DFT results

compound	space group	system	functional	result
Nb5Fe	P4/mmm	+0.8% biaxial strain in the (001) plane	r²SCAN	lattice parameter a 3.269 Å; c 9.600 Å; theoretical density 8.425 g/cc; nearest-neighbor distance averaged over all atoms 2.793 Å; shortest center-to-vertex distance in the Fe coordination polyhedron 2.748 Å; longest Fe bond length in the first coordination shell 2.748 Å
Mg4AlSn	#123	-	PET-MAD-S 1.6 (machine-learned potential)	formation energy from the elements -0.04 eV per atom
Zr2ZnAl	#47	-	GGA-PBEsol	near-Fermi-level density of states (DOS, window half-width ≈ 0.2 eV) 0.700 states/eV per atom; average band velocity magnitude at EF 3.570 10⁵ m/s; modulus of rigidity (Hill average) 44.61 GPa; E_VRH 117.9 GPa; direction-averaged ωp 4.156 eV; (ρλ)_avg over directions 12.58 10⁻¹⁶ Ω m²
Ni6SiGa	P4/mmm	-	PET-OMat-S (machine-learned potential)	cell volume per atom 11.1 Å³ per atom
Ca2CuIn	#123	in the unit cell of Ca2AgIn	r2SCAN-L	theoretical band gap Eg 0.00 eV
Zr3BN	#148	in the unit cell of Zr3CN	HISS	near-Fermi-level density of states (DOS, window half-width ≈ 0.2 eV) 0.480 states/eV per atom
Hf3NbAl2C2	P3m1	-	SOGGA	formation energy from the elements -0.70 eV per atom
Ta3Ru	Pm-3n	-	r²SCAN	theoretical density 15.80 g/cc; nearest-neighbor distance averaged over all atoms 2.643 Å; lattice parameter a 5.135 Å; avg. NN distance at the Ta site (14 neighbors) 2.984 Å